Calculated properties

With r2SCAN+D3(BJ), we obtain for a free-standing 2D crystal of rhombohedral HfSeHBr (R3m) (2 layers thick) an electron band mass of 1.38 m₀.
Calculations on substitutional Au on the Mg site (13-fold site) in hexagonal Mg6CoSn2 (P-62m) (1 out of 18) with HSE03 yield an electronic density of states near the Fermi level (within about 0.4 eV) of 0.299 states/eV per atom.
Calculations on substitutional Mn on the Al site in D0c Pt3Al (1 out of 8) with HSE06 (remark: doubtful) yield a substitutional energy of 1.41 eV.
With SOGGA, we obtain for the neutral vanadium vacancy in a sheet of MgV2O2F8 (26 atoms/cell) a CBM depth below vacuum of 8.88 eV.